Ru(CH2CHCHCH2)(PhEt) adsorbed on Ru(10-15) precovered with 5.9 CO per nm², 1.69 nm² cell, PhEt: ethylbenzene | optB88-vdW//rev-vdW-DF2 (remark: the same calculation in rev-vdW-DF2 missed its lab check on clean surfaces; an adsorbed state may be short-lived) | energy of adsorption (negative = exothermic): -3.99 eV | change in E_ads with respect to the pristine surface (positive = less strongly bound): 0.46 eV
amorphous In-Ga-Zn oxide (In:Ga:Zn = 5:1:6), O atom (bonded to 2 In, 1 Ga and 1 Zn; 3.09 Å from the defect) at an O vacancy (charge +2; the missing O was bonded to 3 In and 1 Ga; nearest metals In at 2.4 Å, In at 2.5 Å, Ga at 2.6 Å, In at 2.8 Å and Zn at 3.4 Å) | HSE06 on r2SCAN geometries (remark: such values missed their lab check; a learned potential made the glass; the sign means little, as η is near 1) | C_Q (e²qQ/h) of ¹⁷O: 3.47 MHz
gas-phase ligand exchange Pt(CH₃)₂(cod) + Al(C₂H₅)₃ → Pt(C₂H₅)(CH₃)(cod) + Al(C₂H₅)₂(CH₃), cod: 1,5-cyclooctadiene | ωB97M-V//ωB97X-D3(BJ) (remark: not checked against measurements) | molar reaction enthalpy Δ_rH at T = 298 K: -8.7 kJ/mol | Gibbs free energy of the products relative to the reactants at 100 °C and 1 bar: -12.3 kJ/mol | Gibbs free energy of the products relative to the reactants at 200 °C and 1 bar: -13.3 kJ/mol | Gibbs free energy of the products relative to the reactants at 300 °C and 1 bar: -14.3 kJ/mol | Gibbs free energy of the products relative to the reactants at 400 °C and 1 bar: -15.3 kJ/mol
clean rutile TiO₂(110), ordered monolayer of the phosphonic acid C7H9O3P (R-PO(OH)2 → RPO3H* + H*, R = benzyl, H* on a surface anion), coverage 2.61 molecules nm⁻², 1 per surface cell | optB88-vdW on rev-vdW-DF2 geometries (remark: not checked against measurements; sensitive to the slab's thickness) | ΔE_rxn per molecule (vs uncoated surface + gas, negative if favourable): -3.13 eV
amorphous HfO2 on monolayer WS2, O atom (bonded to 3 Hf at 1.97 to 2.20 Å; 2.1 Å from the defect's centre; 3.3 Å into the amorphous HfO2 from the interface) at an O vacancy (charge 0; 4.2 Å into the amorphous HfO2 from the interface) in a stack | HSE06 on HSE06+D3(BJ) geometries (remark: one small model of the interface) | oxygen partial atomic charge (IAO scheme, ground state): -0.74 e
amorphous InZnO_x (In/Zn = 1/5), Zn atom (bonded to 4 O; 3.62 Å from the defect) at interstitial H (charge -1; as a hydroxyl; nearest metals Zn at 2.5 Å, Zn at 2.5 Å, Zn at 2.6 Å, Zn at 2.7 Å and In at 2.9 Å) | HSE06 on r2SCAN geometries (remark: such values missed their lab check; a learned potential made the glass; it may ionize in a larger cell; metals trap two of the electrons, and in HSE06 such forms are almost never as stable as charge +1; includes a lasting rearrangement of the glass) | ⁶⁷Zn NMR quadrupolar coupling parameter C_Q: 24.5 MHz
gas-phase oxidative-addition pathway from IrH(PF₃)₃ + HI to IrH₂I(PF₃)₃ | collision theory for hard spheres 5 Å across (remark: not checked against measurements; no saddle was found, and the real rate may be far lower; one step's saddle wasn't found in DFT; may be far slower at low pressure) | upper-bound log₁₀[k_∞(100 °C)/(cm³ molec⁻¹ s⁻¹)]: -9.7 | upper-bound log₁₀[k_∞(200 °C)/(cm³ molec⁻¹ s⁻¹)]: -9.6 | upper-bound log₁₀[k_∞(300 °C)/(cm³ molec⁻¹ s⁻¹)]: -9.6 | upper-bound log₁₀[k_∞(400 °C)/(cm³ molec⁻¹ s⁻¹)]: -9.5
diamond-cubic Ge (Fd-3m), interstitial Ti, at the measured lattice, charge +2, spin 1, about C3v symmetry, nucleus: Ge with 4 Ge at 2.44 to 2.45 Å, 6.18 Å from the atom with the most spin, mean of 3 alike | PBEsol on HSE06 geometries | atomic spin population (Voronoi partitioning): 0.002 electrons
As dangling bond backed by three Ga, with the As replaced by O, near the HfO₂/GaAs(110) interface, depth 1.1 Å in GaAs, interface 2 = lower (110) GaAs face meeting HfO₂ | TASK (remark: one site in one model; shallow levels aren't counted; the defect moves or rebonds away from this site; includes a wider rearrangement of the stack) | charge state with minimum formation energy at the GaAs VBM: 0.00 e | stable charge state at the CBM of GaAs: -2 e
hydroxylated α-Al₂O₃(0001) with 5.1 terminal and 5.1 bridging OH per nm², reaction O-H* + AlCl3 → O-AlCl2* + HCl (first ligand exchange), calculated in a cell of 1.37 square nanometers | r2SCAN+rVV10 (remark: includes a rearrangement of the surface; other bonds change too) | ZPE(adsorbed pre-reaction complex) − ZPE(separated reactants): 0.10 eV
aqueous-phase attack of the HF₂⁻ ion that cleaves the Si–N bond of SiF₃-N(SiH₃)₂ (a cluster representing silicon nitride), 1 explicit waters beyond the reactants, c(etchant) = 1 mol/L, associative | ωB97M-V/SMD//B3LYP-D4 (remark: this method missed its lab check; with so few waters the separated reactants lie too high, so the etchant seems too reactive) | Gibbs energy change ΔG for forming the prereaction complex from the separated reactants at 25 °C: 34.4 kJ/mol | G_rel of the 1st intermediate (adduct, T = 25 °C, referenced to separated reactants): -26.5 kJ/mol | TS2 free energy at 25 °C referenced to infinitely separated reactants (Si-O bond forming, 2 H transfers): 19.4 kJ/mol | Gibbs free energy change from the separated reactants to the second intermediate, an adduct, at 25 °C: -33.4 kJ/mol | Gibbs free energy of TS3 (Si-N bond cleavage) relative to the separated reactants at 25 °C: -31.4 kJ/mol | ΔG(separated reactants → product complex) at 25 °C: -71.0 kJ/mol
gas-phase reaction Hf(iPr)(OMe)3 → Hf(OMe)3 + iPr | PBE0-D3(BJ) (remark: not checked against measurements) | reaction entropy ΔS_r (298 K, 1 bar): 193 J/(mol K)
In-Ga-Zn oxide (amorphous, 2:3:1 metal atomic ratio), In atom (bonded to 6 O at 2.09 to 2.30 Å), no defects, quench #8 | HSE06 on r2SCAN geometries (remark: such values missed their lab check, which had only other elements; a learned potential made the glass) | C_Q(¹¹⁵In): -290 MHz
SiH₃SiHSiH₃–H bond-breaking step Si₃H₈* → SiH₃SiHSiH₃* + H* on Si-terminated CoSi₂(111) with 3.6 CO nm⁻² preadsorbed, 1.12 nm² of surface per periodic cell | optB88-vdW//rev-vdW-DF2 (remark: the same calculation in rev-vdW-DF2 missed its lab check on clean surfaces' barriers) | forward activation barrier from the adsorbed reactant: 0.59 eV
In-Ga-Zn oxide (amorphous, 4:2:3 metal atomic ratio), O atom (bonded to 2 In, 1 Ga and 1 Zn; to 2 In and 1 Ga without the defect; 3.13 Å from the defect) at an O vacancy holding two H (charge 0; as two H on metals; the missing O was bonded to 1 In, 1 Ga and 2 Zn; nearest metals Ga at 1.6 Å, Zn at 1.9 Å, In at 2.5 Å, Zn at 2.7 Å and Zn at 3.4 Å) | HSE06 on r2SCAN geometries (remark: such values missed their lab check; a learned potential made the glass) | C_Q (e²qQ/h) of ¹⁷O: 2.69 MHz
amorphous In-Zn oxide (In:Zn = 1:3), O atom (neighbours Zn at 1.91 Å (which has 4 O), Zn at 1.93 Å (4 O), Zn at 1.97 Å (4 O), In at 2.27 Å (6 O); 3.56 Å from the defect) at an O vacancy holding one H (charge +1; as H on metal; the missing O was bonded to 1 In and 3 Zn; nearest metals In at 1.8 Å, Zn at 2.1 Å, Zn at 2.2 Å, Zn at 2.2 Å and In at 3.3 Å) | r2SCAN (remark: such values missed their lab check; a learned potential made the glass) | C_Q (e²qQ/h) of ¹⁷O: 2.27 MHz | electric-field-gradient (EFG) asymmetry η: 0.73